With rev-vdW-DF2//r2SCAN+rVV10, we obtain for the reaction MoOCl4 → MoOCl4* (with its Mo=O added across a bond of the surface's Si, which opens) on a-SiO2 surface terminated by 4.1 Si-CH3 nm⁻² (1.45 nm² cell) (remark: r2SCAN+rVV10 missed its lab check on barriers; an unconfirmed saddle; may include the release of crowding strain; one patch of a glass that a learned potential made; the slab may have a lower form) an energy barrier with respect to the adsorbed state of 1.41 eV and a transition-state level, with the zero of energy at the separated reactants of 0.89 eV.

With HSE06-D3(BJ)//r2SCAN+rVV10 with a ωB97M-V cluster correction, we obtain for the reaction GeH3C4H9(g) → GeH2C4H9* + H* (dissociative adsorption) at the two atoms of one dimer (bare Si and bare Si) on otherwise passivated Si(001)-(2×1):H surface (2.36 nm² cell) (remark: r2SCAN+rVV10 missed its lab check on barriers) a ΔE‡ relative to the adsorbed reactants of 0.32 eV, an energy of the activated complex with the isolated reactants taken as zero of -0.38 eV, an activation energy of the backward reaction of 2.41 eV and an effective barrier (largest climb from any state to a later one along the reaction path) of 0.32 eV.